Calculated properties

compound; space group; system; functional; remark; substitution energy E_sub [eV]
Pt2AgGa; P4/mmm, #123; silicon incorporated on the gallium sublattice (Si(Ga)), on 1 of 8 sublattice sites; r2SCAN; -; 0.1
PbSn2ZnS4; P1, #1; gallium incorporated on the zinc sublattice (Ga(Zn)), on 1 of 4 sublattice sites; PBEsol; -; 0.6
TiV5W2; I4/mmm; Ta substituting for Ti, 1 in 4; rev-vdW-DF2; doubtful: it includes the strain energy of another functional's geometry; 0.0
VPd3; Pm-3m, #221; indium incorporated on the vanadium sublattice (In(V)), on 1 of 8 sublattice sites; r2SCAN; doubtful; -0.9
HgZnSTe; P2; Sb substituting for Te (next to 1 Hg and 3 Zn), 1 in 6; rVV10; -; 1.1
MgLa2CoC; P4/mmm; P substituting for C, 1 in 6; PET-OMAD-S (machine-learned potential); -; -1.7
InGa2N3; Pmn2_1, #31; tin incorporated on the indium sublattice (Sn(In)), on 1 of 4 sublattice sites; PBEsol; -; 0.7
tetragonal TlS; I4/mcm; Cd substituting for Tl (4-fold site), 1 in 16; PBEsol; -; -0.4
SrCu3O4; Cmmm, #65; indium incorporated on the copper sublattice (In(Cu)) (site 1 of 2), on 1 of 12 sublattice sites; SevenNet-l3i5 (machine-learned potential); -; -0.8
TiNb3Co7Cu; R3m, #160; lithium incorporated on the copper sublattice (Li(Cu)), on 1 of 4 sublattice sites; r2SCAN; -; 0.7
IrRh3; I4/mmm; Ru substituting for Rh (site 1 of 2), 1 in 24; HSE06; doubtful: it includes the strain energy of another functional's geometry; 0.1
Mg4Pt2Ag; R-3m, #166; copper incorporated on the silver sublattice (Cu(Ag)), on 1 of 4 sublattice sites; LDA; doubtful: it includes the strain energy of another functional's geometry; 0.4
Cd3SSeTe; P6_3mc, #186; oxygen incorporated on the sulfur sublattice (O(S)), on 1 of 6 sublattice sites; r²SCAN+rVV10; doubtful: it includes the strain energy of another functional's geometry; 0.0
WMo3P6As2; Cm; O substituting for P (site 2 of 6), 1 in 18; PBEsol; -; 0.5
CaLa2Cu3; P4/mmm, #123; cerium incorporated on the lanthanum sublattice (Ce(La)), on 1 of 8 sublattice sites; PBEsol; -; 0.2
Ca2In8Ga; Cmmm, #65; germanium incorporated on the indium sublattice (Ge(In)) (site 3 of 3), on 1 of 24 sublattice sites; r²SCAN+D3(BJ)-ATM; -; 0.5
Mg2SiO4; P-3m1; Ga substituting for Mg (site 1 of 2), 1 in 12; r²SCAN+rVV10; -; 4.8
Sr2CrN3; P-1; Ba substituting for Sr (site 1 of 2), 1 in 12; optPBE-vdW; doubtful: it includes the strain energy of another functional's geometry; 0.4
ordered Cd0.5Hg0.5Te; I-42d, #122; gold incorporated on the cadmium sublattice (Au(Cd)), on 1 of 8 sublattice sites; PBEsol; -; 1.1
tetragonal perovskite SrHfO3; -; manganese incorporated on the hafnium sublattice (Mn(Hf)), on 1 of 6 sublattice sites; PBEsol; -; 5.4
Na2PdS2; Cmc2_1, #36; selenium incorporated on the sulfur sublattice (Se(S)) (5-fold site), on 1 of 20 sublattice sites; MACE-MPA-0 (machine-learned potential); -; 0.1
chalcopyrite AgAlS2; -; bismuth incorporated on the silver sublattice (Bi(Ag)), on 1 of 8 sublattice sites; BEEF-vdW; -; 2.1
ZrNi5Si; P4/mmm, #123; platinum incorporated on the nickel sublattice (Pt(Ni)) (12-fold site), on 1 of 20 sublattice sites; LDA; doubtful: it includes the strain energy of another functional's geometry; -0.8
Ti3Ni4; R-3, #148; bismuth incorporated on the titanium sublattice (Bi(Ti)), on 1 of 12 sublattice sites; PET-OMat-S (machine-learned potential); doubtful: the cells may differ in a second way, such as a distortion that only some of them made, so their differences needn't come from the stated change; 1.4